Calculated properties

Q: What does HSE12 give for MgBeSbH in P3m1 (remark: without LO-TO splitting)?
A: The highest zone-center phonon is 1671 cm-1.

Q: What does r2SCAN meta-GGA give for CsScGeBr₆ in P312 (+4.5% shear strain between [11-20] and [0001]) (remark: without LO-TO splitting)?
A: The highest zone-center phonon is 254 cm-1.